Simulation summary

InGaZnO4 [P2/m], Ga on Zn's site, Ga and Zn ordered in rows, charge +1, atom: Zn with 5 O at 1.95 to 2.42 Å, 3.3 Å from the defect by HSE06 ΔSCF on r2SCAN geometries (remark: such values missed their lab check, which had only other elements) → core-level Zn 2p binding-energy shift (relative to the perfect crystal) 0.46 eV
the reaction HCN* → CH* + N* on Si-terminated hexagonal MoSi2(10-11) by rev-vdW-DF2 (remark: not checked against measurements) → reaction energy (each species adsorbed separately) 0.20 eV
adlayer of atomic O on Si-terminated MnP-type RhSi(011) (axes b < a < c), A = 1.58 nm² by rev-vdW-DF2 (remark: the surface itself rearranges; lies above a mixture of thinner and denser layers in rev-vdW-DF2) → work function (5.1 per nm²) 6.28 eV, mean Bader charge per adsorbate (5.1 per nm²) -1.35 e, work function (7.6 per nm²) 6.44 eV, mean Bader charge per adsorbate (7.6 per nm²) -1.47 e
Pca2_1 HfO₂:(Y,Gd) with 3.12% Y and 3.12% Gd on the cation sublattice and 1.56% charge-compensating V_O on the O sublattice, fully relaxed, one Hf₃₀YGdO₆₃ SQS, uniform switching through the tetragonal P4_2/nmc structure by r2SCAN+rVV10 (remark: the tetragonal structure is distorted; 4f levels left out) → volume per cation site (at the transition state) 33.56 Å³, calculated band gap (at the transition state) 4.32 eV
cubic ZnSe, interstitial B (Bᵢ) by HSE06 (remark: a lower state may be missing; this method missed its lab check) → highest stable charge 3 e, lowest stable charge -1 e
adsorbate-free Cu(111), C atom (bonded to H, N and C; one of 2 alike) of intact adsorbed pyridine, θ = 1.14 nm⁻² by RPBE ΔSCF on r2SCAN+rVV10 geometries (remark: its lab check passed, but had no case like this) → core-level C 1s binding energy (from the Fermi level, calibrated to one measured line) 285.21 eV
I_Si in ScSi(010) (Sc-terminated, site depth 2.1 Å), axes c < a < b by RPBE on rescaled rev-vdW-DF2 geometries (remark: the same calculation in rev-vdW-DF2 missed its lab check on pure metals) → substitution energy (I taken from gaseous HI minus ½ H2, Si returned to solid Si) 2.29 eV, segregation energy (from the like site 5.4 Å deep, negative if this site is favored) -0.42 eV
(101) face of alpha-cristobalite SiO₂ carrying 4.9 hydroxyls per square nanometre as single silanols, O atom (in Cl2HHfO2; bonded to O and Hf; accepting an H bond from O) of the adsorbed product of the step O-HfCl3* + H2O2 → O-HfCl2(OOH)* + HCl (earlier: HfCl4 binds at O-H and loses Cl as HCl), θ = 0.61 nm⁻² by r2SCAN ΔSCF on r2SCAN+rVV10 geometries (remark: not checked against measurements; the product may have lower forms) → initial-state part of the O 1s shift (relative to O bonded to H and O in gaseous H2O2) 0.48 eV